First-principles data

At the r2SCAN on r2SCAN+rVV10 geometries level, a surface Si atom (bonded to 4 Si; 2.8 Å below the surface's top heavy atom; one of 8 alike) of Si(100)-(2×1):H,OH with one of each on every dimer and all OH along the same edge of the row shows a ground-state q_Bader(Si) of -0.04 e, a Bader charge on core-ionised Si, counting the hole's positive charge of -1.52 e and a difference between the highest and lowest initial-state Si 2p3/2 shifts of like atoms of 0.12 eV. According to r2SCAN on r2SCAN+rVV10 geometries, a Si atom (in Cl5Si2; bonded to 2 Cl and Si, and to N of the surface) of the adsorbed product of the step N-H* + Si2Cl6 → N-Si(SiCl3)Cl2* + HCl (SiCl3 = trichlorosilyl) on (0001)-oriented β-Si3N4 with surface concentrations of 6.0 × 10¹⁴ NH2/cm² and 6.0 × 10¹⁴ NH/cm² (adsorbate coverage of 0.67 per nm²) (remark: the product may have lower forms) has a ground-state q_Bader(Si) of 2.41 e, a Bader charge on core-ionised Si, counting the hole's positive charge of 1.58 e and a screening electrons gained by the adsorbate with the core hole (Bader count, which overstates charge transfer) of 0.37. According to r2SCAN on r2SCAN+rVV10 geometries, a surface Si atom (bonded to 3 O, and to O of the adsorbate; 2.3 Å below the adsorbate-free surface's top heavy atom) beside reacted atomic O (turned into CH3O (with CH3 from the slab, on Si)) on CH3-functionalized α-cristobalite SiO2(101) with 4.9 Si–CH3 sites/nm² (adsorbate coverage of 0.61 per nm²) (remark: other products may be lower) has a ground-state q_Bader(Si) of 3.23 e and a Bader charge on core-ionised Si, counting the hole's positive charge of 3.49 e. According to DFT (r2SCAN), F on C's site next to interstitial O in 4H-SiC in P63mc (4H polytype, charge +1, on the C site with 4 Si at 1.89 Å) has a mean Bader charge on the 2 Si atoms in the lower-valued of 2 groups at 2.1 Å from the defect centre of 2.80 e, a partial charge q from Bader analysis of one Si atom 2.1 Å away from the defect center, the higher in signed value of 2 types there of 2.85 e, a net Bader charge of one silicon atom located 2.2 Å from the centre of the defect of 2.86 e, an average net Bader charge of 4 carbon atoms at a distance of 3.0 Å from the defect centre of -2.71 e, an average net Bader charge of 4 carbon atoms at a distance of 3.1 Å from the defect centre of -2.73 e and an average net Bader charge of 4 carbon atoms at a distance of 3.3 Å from the defect centre of -2.74 e.